Computed values

Mg2ZnO3 (Pmmm), at 1.5 GPa; DFT-PBEsol; longest O–neighbour distance in the first coordination sphere 2.128 Å; volume change -0.861 %
Si₂CGe (Pmn2₁, #31); PW91; average DOS within approximately ±0.2 eV of the Fermi level 0.125 states/eV per atom
Mo₃SiO₄ (Imm2, #44); DFT-PBEsol; volume 10.9 Å^3/atom
PbTi2NbO6 (R32); DFT-PBE; volume 12.0 Å^3/atom